Computed values

Formula	Symmetry	Functional	Highest polar LO phonon frequency [1/cm]
LaF3	P-3c1	r2SCAN	452